Computed values

With rev-vdW-DF2, we obtain for the F adatom on freestanding monolayer 2H-WSe$_2$ under 4% biaxial tensile strain (remark: not checked against measurements) a defect formation energy in the neutral charge state, with the chemical potential set by F$_2$ gas of -0.77 eV.